We ran DFT (PBEsol) on Zr_Sc (site 2 of 2) in orthorhombic In3MgSc4 [Pmma] (1 in every 16 substituted) and found that its substitution energy E_sub is 0.34 eV.
We ran r2SCAN meta-GGA on Bi substituting for Ge (next to 1 Ge and 4 Rh) in Y2IrRh3Ge4 [C222] (1 in 12) and found that its substitution energy E_sub is 2.00 eV.